{"formula": "Si3H", "sg": "P-3m1, No. 164", "case": "nanosheet, 1-layer", "xc": "DFT (LDA)", "cleavage energy E_cl [J/m^2]": 0.19}
{"formula": "alpha-MoO3", "sg": "Pnma", "case": "sheet, 1 layer", "xc": "rev-vdW-DF2", "cleavage energy E_cl [J/m^2]": 0.28}
{"formula": "ordered In0.5Ga0.5S", "sg": "R3m, No. 160", "case": "nanosheet, 2 ML", "xc": "PBE+D3(BJ)", "cleavage energy E_cl [J/m^2]": 0.31}
{"formula": "SnSSe", "sg": "Cm, No. 8", "case": "nanosheet, 1-layer", "xc": "PET-OMat-S+D3(BJ) (machine-learned potential)", "cleavage energy E_cl [J/m^2]": 0.33}
{"formula": "GeS2 (germanium disulfide)", "sg": "P42/nmc, No. 137", "case": "nanosheet, 2 ML", "xc": "PBE+D3(BJ)", "cleavage energy E_cl [J/m^2]": 0.33}
{"formula": "SnGeS4", "sg": "P2/m", "case": "sheet, 2 layers", "xc": "PBE+D3(BJ)", "cleavage energy E_cl [J/m^2]": 0.34}
{"formula": "SbBr3 (antimony tribromide)", "sg": "C2/m, No. 12", "case": "nanosheet, 1-layer", "xc": "PBE+D3(BJ)", "cleavage energy E_cl [J/m^2]": 0.18}
{"formula": "Cu3Bi2", "sg": "P-3m1, No. 164", "case": "nanosheet, 1-layer", "xc": "PBE+D3(BJ)", "cleavage energy E_cl [J/m^2]": 0.80}
{"formula": "beta-vanadium(V) oxide", "sg": "P21/m, No. 11", "case": "nanosheet, 2 ML", "xc": "PBE+D3(BJ)", "cleavage energy E_cl [J/m^2]": 0.37}
{"formula": "3R-tungsten disulfide", "case": "nanosheet, 1-layer", "xc": "PBE+D3(BJ)", "cleavage energy E_cl [J/m^2]": 0.55}
{"formula": "WSTe", "sg": "P-3m1, No. 164", "case": "nanosheet, 1-layer", "xc": "PBE+D3(BJ)", "cleavage energy E_cl [J/m^2]": 0.60}
{"formula": "1T-hafnium disulfide", "case": "nanosheet, 3 ML", "xc": "PBE+D3(BJ)", "cleavage energy E_cl [J/m^2]": 0.42}
{"formula": "AuHO2", "sg": "Pmn21, No. 31", "case": "nanosheet, 5 ML", "xc": "rVV10", "cleavage energy E_cl [J/m^2]": 0.47}
{"formula": "VSn2S6", "sg": "C2/m", "case": "sheet, 2 layers", "xc": "PBE+D3(BJ)", "cleavage energy E_cl [J/m^2]": 0.33}
{"formula": "CdI2-type germanium diiodide", "sg": "P-3m1, No. 164", "case": "nanosheet, 1-layer", "xc": "DFT (LDA)", "cleavage energy E_cl [J/m^2]": 0.15}
{"formula": "SbNbN2Cl2", "sg": "R3m, No. 160", "case": "nanosheet, 2 ML", "xc": "PBE+D3(BJ)", "cleavage energy E_cl [J/m^2]": 0.31}